First-principles data

crystal & symmetry & case & lab value & method & result \\
\hline
L12 Pt$_3$Ti & - & - & - & WC & formation energy -0.88 eV atom⁻¹ \\
ZrSi & Cmmm & - & - & DFT (LDA) & wavenumber of the lowest-lying optical phonon at the Brillouin zone centre (negative if imaginary) 107.8 cm-1 \\
rhombohedral TiBaO$_3$ & - & +3% biaxial strain in (0001), no Poisson relaxation & unstrained TiBaO3 (perovskite, P4mm): band gap 3.3 eV (approximate) & WC & theoretical band-gap energy 2.53 eV \\
VCaF$_5$ & C2/c & - & - & PBE+U & largest on-site spin moment 1.900 Bohr magnetons \\
WTa$_2$Ge$_6$ & C222 & - & - & rSCAN & density of states N(E) averaged over approximately E$_F$ ± 0.2 eV 0.273 states/eV per atom \\
Nb$_3$Si & Pm$\bar{3}$n & constrained to the Mo$_3$Si lattice & - & DFT-PBEsol & total density of states (TDOS) at E$_F$ 1.116 states/eV per atom \\
TiO$_2$ & P4$_2$/nmc & constrained to the HfO$_2$ lattice & unstrained TiO2 (anatase, I41/amd): hole mass 0.8 m_e & DFT-PBE & harmonic average of the effective mass of holes over crystal directions 1.378 mₑ \\
CdAs & Pbca & - & - & DFT-PBEsol & atomic volume 23.4 Å3/atom \\